formula  space group  theory  result
LiTl2Bi  Fm-3m  r2SCAN meta-GGA  ΔEf -0.12 eV atom⁻¹
ordered SrCd0.5Zn1.5P2  #6  DD-r2SCANH with spin-orbit coupling  smallest vertical gap relative to the band gap Eg, both from DD-r2SCANH 0.00 eV